| Compound | Symmetry | System | observed | Theory | Remark | Result |
|---|---|---|---|---|---|---|
| Rb$_2$KAt$_3$ | #164 | neutral K vacancy defect (VK), 24-atom cell | - | DFT-LDA | doubtful: the moment doesn't fit the electron count, so bands are partly filled on this k-mesh | calculated widest gap in the density of states around E$_F$ 2.794 eV; calculated highest occupied to lowest unoccupied eigenvalue gap 0.000 eV |
| ordered Ta$_{0.25}$Nb$_{0.75}$Al$_3$ | #10 | Ni substitutional on Al (NiAl) (site 1 of 6), 1 in 24 | - | r²SCAN | - | density of states within about 0.4 eV of the Fermi energy 0.299 states/eV per atom; spin polarisation near the Fermi level -16.56 %; total magnetic moment per cell 1.347 μB; largest on-site spin moment 0.747 μB |
| MgBeSi2P4 | I-4 | Sb substituting for Si (site 2 of 2), 1 in 10 | - | GGA-PBEsol | - | energy of substitution 1.8 eV |
| Zr2Ir2FeCo | C2/m | - | - | GGA-PBEsol | - | total magnetic moment per atom 0.4 μB per atom |
| Li$_2$BaAs$_2$(100) slab | #139 | 6.7 Å film | - | HSE03 | - | valence band maximum below the vacuum level 2.8 eV |
| WRhPt$_3$Ni(110) slab | #63 | 8.1 Å film | - | PET-OMat-S (machine-learned potential) | - | surface energy σ 2.1 J/m² |
| hexagonal LaH$_3$O$_3$ | - | neutral La vacancy defect (VLa), 28-atom cell | - | GGA-PBEsol | - | total magnetic moment per cell 3 μB; largest on-site spin moment 0.155 μB |
| Cd$_2$HgZnTe$_4$ | #6 | - | - | r²SCAN | - | cell parameter a 7.482 Å; length of lattice vector b 4.545 Å; c-axis length 7.895 Å |
| Ti5ZnSb2 | I4/mcm | (100) surface, 10.4 Å film | - | SOGGA | doubtful: it includes the strain energy of another functional's geometry | surface energy σ 1.8 J/m² |
| In$_2$Al$_2$AsSb$_3$ | #8 | neutral As antisite on the In site (AsIn) (site 1 of 4), 48-atom cell, from the pure elements | - | MACE-MPA-0 (machine-learned potential) | - | defect formation energy 0.9 eV |
| Fe$_6$CoPt$_2$Ni | #99 | - | - | r²SCAN+rVV10 | - | density of states within about 0.2 eV of the Fermi energy 0.611 states/eV per atom; spin polarisation near the Fermi level -58.60 %; largest on-site spin moment 3.326 μB |
| Mn$_3$WO$_6$ | #146 | neutral Mn vacancy defect (VMn) (site 2 of 3), 40-atom cell | - | HSE | - | calculated widest gap in the density of states around E$_F$ 2.693 eV; calculated highest occupied to lowest unoccupied eigenvalue gap 2.693 eV; total magnetic moment per cell 17 μB; largest on-site spin moment 4.429 μB |
| Mg$_4$ZnCdO$_6$ | #5 | - | - | GGA-PBEsol | - | volume 10 Å³/atom |
| As$_8$Se$_3$ | #166 | S substitutional on Se (SSe) (6-fold site), 1 in 12 | - | r²SCAN | doubtful: it includes the strain energy of another functional's geometry | energy of substitution 0.0 eV |
| MgCrP$_2$O$_7$ | #5 | As substitutional on P (AsP), 12.5% As | - | HSE | - | calculated widest gap in the density of states around E$_F$ 3.974 eV; calculated highest occupied to lowest unoccupied eigenvalue gap 3.974 eV; total magnetic moment per cell 16 μB; largest on-site spin moment 3.404 μB |
| Sb4STe5 | - | neutral S-on-Sb antisite (site 3 of 4) in a sheet, 20-atom cell | - | GGA-PBEsol | doubtful | WF 5.0 eV |
| BaBi$_2$B$_2$O$_7$ | #155 | - | - | AM05 | doubtful: it includes the strain energy of another functional's geometry | formation enthalpy -2.0 eV atom⁻¹ |
| In$_7$GaP$_7$As | #6 | neutral In vacancy defect (VIn) (site 5 of 7), 32-atom cell | - | GGA-PBEsol | doubtful: the moment doesn't fit the electron count, so bands are partly filled on this k-mesh | total magnetic moment per cell 0.681 μB; largest on-site spin moment 0.123 μB |
| BiNiF$_6$ | #148 | Cd substitutional on Ni (CdNi), 1 in 4 | - | r²SCAN | doubtful | spin polarisation near the Fermi level 21.82 % |
| Zr5Zn | P4/mmm | - | - | DFT-LDA | - | density of states within about 0.4 eV of the Fermi energy 1.102 states/eV per atom |
| Ti2NbMo5 | I4/mmm | neutral Nb-on-Mo antisite (next to 8 Mo), 32-atom cell, from the pure elements | - | AM05 | doubtful: it includes the strain energy of another functional's geometry | defect formation energy 0.0 eV |
| Y$_4$ZnGa$_3$(100) slab | #44 | 6.0 Å film | - | r²SCAN | - | WF 3.2 eV |
| Ru$_2$NiAl$_3$(101) slab | #123 | 8.4 Å film | - | HSE | - | calculated band gap E$_g$ 0.0 eV |
| Au$_2$GeBi$_2$(110) slab | #2 | 7.7 Å film | - | GGA-PBEsol | - | surface energy σ 0.5 J/m² |
| Al$_2$S$_2$Te | #109 | - | - | r²SCAN | - | average electron effective mass 0.50 m₀ |
| La$_2$MoSTe$_4$ | #6 | - | - | rev-vdW-DF2 | - | mass per unit volume 6.590 g/cc; average nearest-neighbour interatomic distance 2.895 Å; average distance d$_{avg}$ from Mo to the 5 nearest atoms 2.860 Å |
| LaYCd$_6$ | #123 | - | - | vdW-DF2 | - | B$_0$ 45 GPa |
| MgHf2C | R3m | (11-20) surface, 6.5 Å film | - | HISS | doubtful: it includes the strain energy of another functional's geometry | surface energy σ 2.2 J/m² |
| Ca2Zn2AsPH2 | Cm | - | - | PET-OMat-S (machine-learned potential) | - | volume 18 Å³/atom |
| Ti$_3$Sb(111) slab | #221 | 4.7 Å film | bulk Ti3Sb (phase not stated): band gap = 0 eV (a metal, no gap) | HSE | - | calculated band gap E$_g$ 0.0 eV |
| ZrAgZn$_2$(110) slab | #225 | 4.5 Å film | - | r²SCAN+SOC | - | surface energy σ 1.3 J/m² |
| Sc$_6$NiGa$_5$(010) slab | #65 | 13.9 Å film | - | r²SCAN | - | average nearest-neighbour interatomic distance 2.758 Å; film thickness (nucleus to nucleus) 11.98 Å; smallest interatomic separation 2.473 Å |